compound & symmetry & system & theory & result \\
\hline
monoclinic CdHgSSe & Cm & - & r2SCAN meta-GGA & conduction-band effective mass 0.05 m₀ \\
antifluorite Mg2Ge & Fm-3m & +2% uniaxial strain along [001] & SevenNet-0 (machine-learned potential) & strain-induced change in total energy 1.520 meV per atom; σ (uniaxial, tension positive) 1.112 GPa \\